DFT-PBEsol predicts that an ultrathin sheet of SnGeSe2 (biaxially strained in plane by +4%) has a lowest zone-centre optic mode frequency (negative when imaginary) of 57.78 cm⁻¹.

DFT (r2SCAN) predicts that SnAl7 in P4/mmm has a lowest zone-centre optic mode frequency (negative when imaginary) of 94.01 cm⁻¹.

DFT (r2SCAN) gives GeSiO4 in F-43m (at 5 GPa) a lowest zone-centre optic mode frequency (negative when imaginary) of -171.6 cm⁻¹.

PET-OMat-S (machine-learned potential) gives NiAl in P4/mmm (cell parameters taken from TiAl) a lowest zone-centre optic mode frequency (negative when imaginary) of 43.62 cm⁻¹.

DFT (r2SCAN) gives SiGe in P-6m2 (biaxial ε_∥ = -1%, (10-10) plane) a lowest zone-centre optic mode frequency (negative when imaginary) of 72.01 cm⁻¹.

DFT-PBEsol predicts that wurtzite InSb in P63mc (+0.75% uniaxial strain along [1-100]) has a lowest zone-centre optic mode frequency (negative when imaginary) of 28.05 cm⁻¹.

MACE-MPA-0 (machine-learned potential) gives RuCo2NiSi8 in R3m a lowest zone-centre optic mode frequency (negative when imaginary) of 67.57 cm⁻¹.

DFT (r2SCAN) predicts that a sheet of InGaS2 (+1% biaxial strain in its plane) has a lowest zone-centre optic mode frequency (negative when imaginary) of 56.42 cm⁻¹.

MACE-MPA-0 (machine-learned potential) gives ScNiSb in F-43m (on the lattice of HoNiSb) a lowest zone-centre optic mode frequency (negative when imaginary) of 158.0 cm⁻¹.

MACE-MPA-0 (machine-learned potential) gives Co2ReGa in Fm-3m a lowest zone-centre optic mode frequency (negative when imaginary) of 109.0 cm⁻¹.

PET-OMAD-S (machine-learned potential) predicts that ZrTa2C3 in P-3m1 (+2.4% uniaxial strain along [0001]) has a lowest zone-centre optic mode frequency (negative when imaginary) of 101.0 cm⁻¹.

MEAM (force field) gives MnFe in P4/mmm a lowest zone-centre optic mode frequency (negative when imaginary) of 135.4 cm⁻¹.